DFT results

r2SCAN+D3(BJ) gives Sn4S5Se3 (space group Pm) (Pm order with 33% unlike pairs) a total energy minus that of the Pm configuration in which 50% of pairs are unlike of 3.099 meV/atom. optB88-vdW predicts that HfTaN (space group Pmn21) (Pmn21 order with 50% unlike pairs) (remark: doubtful: it includes the strain energy of another functional's geometry) has a total energy minus that of the Pm configuration in which 50% of pairs are unlike of -17.20 meV/atom. HSE06 gives Mo4S5Se3 (space group Pm) (Pm order with 25% unlike pairs) (remark: doubtful: it includes the strain energy of another functional's geometry) a total energy minus that of the Pm configuration in which 50% of pairs are unlike of 6.056 meV/atom.